Computed values

Compound & Symmetry & System & Functional & Result \\
\hline
HfNbC2 & R-3m & (10-14) surface, sites: 1 & RPA, on RPBE's structures & adsorption energy of H in the RPA 0.04 eV; adsorption energy of N in the RPA 0.42 eV; adsorption energy of H less that of N in the RPA -0.38 eV \\
orthorhombic NiSb₂(101) & Pnnm, #58 & sites: 1 & RPA, on RPBE's structures & adsorption energy of H in the RPA 0.41 eV; adsorption energy of S in the RPA 0.18 eV; adsorption energy of H less that of S in the RPA 0.23 eV \\
Nb(110) & - & sites: 1 & RPA, on RPBE's structures & adsorption energy of H in the RPA -0.90 eV \\
tetragonal Mo₂Si(101) & I4/mcm, #140 & sites: 1 & RPA, on RPBE's structures & adsorption energy of H in the RPA -0.63 eV \\
rock salt NbC(100) & - & sites: 1 & RPA, on RPBE's structures & adsorption energy of H in the RPA 0.54 eV; adsorption energy of OH in the RPA -0.47 eV; adsorption energy of H less that of OH in the RPA 1.01 eV \\
hexagonal Zr₂Ni₃Si(0001) & P6₃/mmc, #194 & sites: 1 & RPA, on RPBE's structures & adsorption energy of H in the RPA -0.57 eV \\
CaRu2Ge2 & I4/mmm & (001) surface & RPA, on RPBE's structures & adsorption energy of H in the RPA -0.10 eV \\
Ru2AlGe & Fm-3m & (110) surface, sites: 1 & RPA, on RPBE's structures & adsorption energy of H in the RPA -0.53 eV \\
tetragonal Pt₅Sn₂(001) & P4/mmm, #123 & sites: 1 & RPA, on RPBE's structures & adsorption energy of H in the RPA -0.46 eV \\
orthorhombic ZrGe₃(010) & Cmcm, #63 & sites: 1 & RPA, on RPBE's structures & adsorption energy of H in the RPA -0.21 eV \\
rhombohedral PdAu(011̄2) & R3̄m, #166 & sites: 1 & RPA, on RPBE's structures & adsorption energy of H in the RPA -0.41 eV; adsorption energy of O in the RPA 1.72 eV; adsorption energy of H less that of O in the RPA -2.14 eV \\
trigonal Rh₂AlGe₂(0001) & P3̄m1, #164 & sites: 1 & RPA, on RPBE's structures & adsorption energy of H in the RPA 0.14 eV \\